DFT results

* reaction Ir(EtCp)(chd)* → Ir(cyclo[CH2CHCHCHCHCH])(EtCp)* + H* on Ir(211) precovered with 1.6 (EtCp) per nm², 1.82 nm² cell, chd: 1,3-cyclohexadiene: harmonic transition-state theory on RPBE//rev-vdW-DF2 (remark: an adsorbate's ring lies on the surface, and has nearly left its metal; may be too fast, as any rise to the separated fragments isn't counted; the reactant is unbound in this method, so this means little) log10 of the forward rate constant in s⁻¹ at 200 °C 7.9, log10 of the forward rate constant in s⁻¹ at 300 °C 8.8, log10 of the forward rate constant in s⁻¹ at 400 °C 9.4
* polar orthorhombic (Pca21) Hf0.5Zr0.5O2 with Sn on 6.25% of the cation sites, (111) film at -2% biaxial strain, one quasi-random Hf15Zr15Sn2O64 cell: r2SCAN+rVV10 CN_eff(O) 3.4, mean interatomic distance from O to its bonded neighbors 2.122 angstrom